Calculated properties

## p(2×2) asymmetric-dimer model of clean Ge(100), recoil ejection of Ge from the surface, topmost Ge, 3-fold coordinated to Ge atoms of the surface, recoiling along the outward normal with an initial 6.674 eV, lateral cell area 1.28 nm², 0 K, single MD trajectory
r2SCAN molecular dynamics results
normal component of the Ge kinetic energy after 144.48 fs: 0.79 eV
normal component of the Ge kinetic energy after 177.44 fs: 0.59 eV
normal component of the Ge kinetic energy after 224.69 fs: 0.43 eV